Calculated properties

optB88-vdW//r2SCAN+rVV10 predicts that the reaction nPrCOOH → C4H7O* + O* + H* (in which further bonds part too; nPrCOOH = butanoic acid) on W(110) (clean surface) (surface cell area 1.13 nm²) (remark: r2SCAN+rVV10 missed its lab check on barriers; the adsorbed molecule has a nearly broken bond) has a surface reaction barrier starting from the adsorbed state of 0.66 eV.
HSE06-D3(BJ)//r2SCAN+rVV10 predicts that the reaction RuO4 → RuO4* (with its Ru=O added across a bond of the surface's Si, which opens) on amorphous Si3N4 with 4.3 F and 4.3 NH per nm² (1.16 nm² cell) (remark: r2SCAN+rVV10 missed its lab check on barriers; its edge-sharing tetrahedra may be unusually reactive; one patch of a glass that a learned potential made; the slab has a lower form) has a surface reaction barrier starting from the adsorbed state of 1.15 eV and an E_TS − E(separated reactants) of 0.52 eV.